Computed values

DFT (PBEsol) gives a (010)-oriented monoclinic IrNi5 surface [Cm] (5.1-Å-thick slab) a WF of 4.77 eV.